We ran LAK on r²SCAN geometries on an O atom (bonded to 1 In, 1 Ga and 2 Zn; 3.12 Å from the defect) at interstitial H (charge +1; as a hydroxyl; nearest metals Zn at 2.4 Å, In at 2.6 Å, In at 2.7 Å, Ga at 2.9 Å and In at 3.4 Å) in low-density non-crystalline InGaZnO4 (mass density 5.53 g/cm³) (remark: such values missed their lab check; a learned potential made the glass; includes a lasting rearrangement of the glass) and found that its NQCC C_Q for ¹⁷O is 3.75 MHz. We ran HSE06 on r²SCAN geometries on an O atom (bonded to 2 In and 1 Ga; to 2 In and 2 Ga without the defect; 2.55 Å from the defect) at an O vacancy (charge 0; the missing O was bonded to 2 In and 1 Ga; nearest metals Ga at 1.5 Å, In at 1.7 Å, In at 2.7 Å, Ga at 3.1 Å and Ga at 3.2 Å) in amorphous In-Ga oxide (In:Ga = 1:1) (remark: such values missed their lab check; a learned potential made the glass) and found that its NQCC C_Q for ¹⁷O is 4.43 MHz. We ran DFT-r2SCAN on an O atom (bonded to 2 In, 1 Ga and 1 Zn; 3.13 Å from the defect) at an O vacancy (charge 0; the missing O was bonded to 1 In, 2 Ga and 1 Zn; nearest metals In at 1.7 Å, Ga at 2.0 Å, Zn at 2.1 Å, Ga at 2.2 Å and In at 3.7 Å) in amorphous In-Ga-Zn oxide (In:Ga:Zn = 3:1:2) (remark: such values missed their lab check; a learned potential made the glass; it may ionize in a larger cell) and found that its NQCC C_Q for ¹⁷O is -1.94 MHz and its electric field gradient asymmetry parameter is 0.40. We ran LAK on r²SCAN geometries on an O atom (bonded to 1 In and 2 Ga; 3.78 Å from the defect) at interstitial H (charge -1; as a hydroxyl; nearest metals In at 2.6 Å, In at 2.8 Å, Ga at 2.9 Å, Ga at 3.0 Å and Ga at 3.4 Å) in indium gallium oxide (amorphous, 1 In per 2 Ga) (remark: such values missed their lab check; a learned potential made the glass; metals trap two of the electrons, and in HSE06 such forms are almost never as stable as charge +1) and found that its NQCC C_Q for ¹⁷O is 3.02 MHz. When an O atom (bonded to 1 In and 3 Zn at 1.93 to 2.16 Å) in amorphous In-Ga-Zn-O (In:Ga:Zn = 1:1:4) (defect-free quenched configuration #2) is calculated with r²SCAN with semicore states (remark: such values missed their lab check; a learned potential made the glass), the NQCC C_Q for ¹⁷O is -1.97 MHz. When an O atom (bonded to 2 Ga and 1 Zn; 3.81 Å from the defect) at interstitial H (charge -1; as a hydroxyl; nearest metals Ga at 2.2 Å, Zn at 2.2 Å, Ga at 2.5 Å, Zn at 2.6 Å and In at 3.1 Å) in amorphous In-Ga-Zn-O (In:Ga:Zn = 4:2:3) is calculated with DFT-r2SCAN (remark: such values missed their lab check; a learned potential made the glass; metals trap two of the electrons, and in HSE06 such forms are almost never as stable as charge +1; includes a lasting rearrangement of the glass), the NQCC C_Q for ¹⁷O is 4.67 MHz and the electric field gradient asymmetry parameter is 0.60. When an O atom (bonded to 2 Ga and 1 Zn at 1.83 to 2.02 Å) (the lower in coupling of 2 such) in amorphous In-Ga-Zn-O (In:Ga:Zn = 1:3:2) (defect-free quenched configuration #5) is calculated with HSE06 on r²SCAN geometries (remark: such values missed their lab check; a learned potential made the glass), the NQCC C_Q for ¹⁷O is -4.91 MHz. When an O atom (bonded to 1 Ga and 2 Zn at 1.85 to 1.97 Å) in gallium zinc oxide (amorphous, 1 Ga per 1 Zn) (defect-free quenched configuration #2) is calculated with DFT-r2SCAN (remark: such values missed their lab check; a learned potential made the glass), the NQCC C_Q for ¹⁷O is 5.79 MHz and the electric field gradient asymmetry parameter is 0.83. We ran LAK on r²SCAN geometries on an O atom (bonded to 2 In and 2 Zn; 3.17 Å from the defect) at interstitial H (charge -1; as H on metal; nearest metals Zn at 1.7 Å, In at 1.9 Å, In at 2.9 Å, Zn at 3.1 Å and In at 3.5 Å) in amorphous In-Ga-Zn-O (In:Ga:Zn = 5:1:3) (remark: such values missed their lab check; a learned potential made the glass; usually not the lowest form at this charge; includes a lasting rearrangement of the glass) and found that its NQCC C_Q for ¹⁷O is 2.12 MHz. When an O atom (bonded to 2 In and 2 Zn; 3.97 Å from the defect) at interstitial H (charge +1; as a hydroxyl; nearest metals Zn at 2.3 Å, Zn at 2.4 Å, In at 2.4 Å, Zn at 2.4 Å and In at 2.8 Å) in amorphous In-Zn oxide (In:Zn = 1:2) is calculated with HSE06 on r²SCAN geometries (remark: such values missed their lab check; a learned potential made the glass), the NQCC C_Q for ¹⁷O is 3.69 MHz. We ran LAK on r²SCAN geometries on an O atom (bonded to 3 Ga; 2.84 Å from the defect) at interstitial H (charge +1; as a hydroxyl; nearest metals Ga at 2.4 Å, Ga at 2.5 Å, Ga at 2.6 Å, Ga at 2.6 Å and In at 2.7 Å) in amorphous In-Ga-Zn-O (In:Ga:Zn = 1:4:1) (remark: such values missed their lab check; a learned potential made the glass) and found that its NQCC C_Q for ¹⁷O is 4.28 MHz. We ran HSE06 on r²SCAN geometries on an O atom (bonded to 3 In and 1 Zn; 3.93 Å from the defect) at interstitial H (charge -1; as a hydroxyl; nearest metals In at 2.5 Å, Zn at 2.7 Å, In at 2.7 Å, In at 2.8 Å and Zn at 3.1 Å) in amorphous In-Ga-Zn-O (In:Ga:Zn = 3:1:1) (remark: such values missed their lab check; a learned potential made the glass; it may ionize in a larger cell; metals trap two of the electrons, and in HSE06 such forms are almost never as stable as charge +1; the sign means little, as η is near 1) and found that its NQCC C_Q for ¹⁷O is 2.17 MHz. We ran DFT-r2SCAN on an O atom (bonded to 2 In and 2 Zn; 3.34 Å from the defect) at interstitial H (charge +1; as a hydroxyl; nearest metals Zn at 2.6 Å, In at 2.6 Å, In at 2.8 Å, Zn at 2.8 Å and Ga at 3.0 Å) in amorphous In-Ga-Zn-O (In:Ga:Zn = 1:1:2) (remark: such values missed their lab check; a learned potential made the glass; the sign means little, as η is near 1) and found that its NQCC C_Q for ¹⁷O is -3.68 MHz and its electric field gradient asymmetry parameter is 0.96. When an O atom (bonded to 2 In and 1 Ga; 2.84 Å from the defect) at an O vacancy holding one H (charge +1; as H on metal; the missing O was bonded to 1 In and 3 Ga; nearest metals Ga at 2.0 Å, In at 2.3 Å, Ga at 2.4 Å, Ga at 2.9 Å and In at 3.6 Å) in indium gallium oxide (amorphous, 1 In per 5 Ga) is calculated with HSE06 on r²SCAN geometries (remark: such values missed their lab check; a learned potential made the glass), the NQCC C_Q for ¹⁷O is 5.18 MHz. When an O atom (bonded to 3 In and 1 Zn; 2.40 Å from the defect) at interstitial H (charge -1; as H on metal; nearest metals Zn at 1.6 Å, Zn at 1.7 Å, In at 2.7 Å, In at 3.4 Å and Ga at 3.6 Å) in amorphous In-Ga-Zn oxide (In:Ga:Zn = 5:1:6) is calculated with LAK on r²SCAN geometries (remark: such values missed their lab check; a learned potential made the glass; usually not the lowest form at this charge; includes a lasting rearrangement of the glass), the NQCC C_Q for ¹⁷O is 2.62 MHz. We ran DFT-r2SCAN on an O atom (bonded to 2 Ga and 1 Zn; 3.55 Å from the defect) at interstitial H (charge -1; as a hydroxyl; nearest metals Ga at 2.4 Å, Zn at 2.6 Å, In at 2.7 Å, Ga at 2.8 Å and In at 2.9 Å) in amorphous In-Ga-Zn-O (In:Ga:Zn = 3:2:1) (remark: such values missed their lab check; a learned potential made the glass; it may ionize in a larger cell; metals trap two of the electrons, and in HSE06 such forms are almost never as stable as charge +1) and found that its NQCC C_Q for ¹⁷O is 4.13 MHz and its electric field gradient asymmetry parameter is 0.83. We ran r²SCAN with semicore states on an O atom (bonded to 3 Ga at 1.85 to 1.92 Å) (the lower in coupling of 2 such) in non-crystalline Ga2O3 (defect-free quenched configuration #4) (remark: such values missed their lab check; a learned potential made the glass) and found that its NQCC C_Q for ¹⁷O is 5.74 MHz. When an O atom (neighbours Ga at 1.79 Å (which has 4 O), In at 2.09 Å (5 O), In at 2.13 Å (5 O); 2.31 Å from the defect) at an O vacancy holding one H (charge +1; as H on metal; the missing O was bonded to 2 In, 1 Ga and 1 Zn; nearest metals Zn at 1.9 Å, In at 2.2 Å, Ga at 2.4 Å, In at 2.6 Å and Zn at 3.1 Å) in amorphous In-Ga-Zn-O (In:Ga:Zn = 2:1:2) is calculated with DFT-r2SCAN (remark: such values missed their lab check; a learned potential made the glass), the NQCC C_Q for ¹⁷O is 4.78 MHz and the electric field gradient asymmetry parameter is 0.49. When an O atom (bonded to 2 In and 2 Zn; 2.88 Å from the defect) at an O vacancy (charge 0; the missing O was bonded to 1 In and 3 Zn; nearest metals Zn at 1.6 Å, Zn at 1.8 Å, In at 1.9 Å, Zn at 3.1 Å and Zn at 3.2 Å) in amorphous In-Zn oxide (In:Zn = 1:3) is calculated with HSE06 on r²SCAN geometries (remark: such values missed their lab check; a learned potential made the glass; it may ionize in a larger cell), the NQCC C_Q for ¹⁷O is -2.11 MHz.